Calculated properties

Li<sub>6</sub>BeO<sub>4</sub> (lithium beryllium oxide) in Fd-3m by HSE06 => calculated band gap 6.86 eV
TlBr<sub>3</sub> (thallium(III) bromide) in R-3m by HSE06 => calculated band gap 2.26 eV